Computed values

* Fr2NbSCl5 (I4mm, No. 107): r2SCAN+rVV10 volume 31.0 Å³/atom
* Pd2CuAg6 (C2/m, No. 12): r²SCAN volume 16.1 Å³/atom
* VRhP (Pnma): r²SCAN volume 13.3 Å³/atom
* HoZn3P3 (P63/mmc): r²SCAN volume 19.2 Å³/atom
* W2Co3Rh3 (P-6m2, No. 187): r²SCAN volume 13.0 Å³/atom
* Y2Pd4GeSi3 (P-4m2): r²SCAN volume 17.4 Å³/atom
* SrCuAs2O7 (P21/c, No. 14): r²SCAN volume 13.6 Å³/atom
* CsGeI2Br (Cm, No. 8): r2SCAN+rVV10 volume 39.6 Å³/atom
* Ca13In6F43 (R3, No. 146): r²SCAN volume 12.3 Å³/atom
* YPt2Zn2 (P21/m, No. 11): r²SCAN volume 18.4 Å³/atom
* MnIrAl2 (I4/mmm, No. 139): r²SCAN volume 13.7 Å³/atom
* RhPdPtCu (P4mm, No. 99): r²SCAN volume 14.0 Å³/atom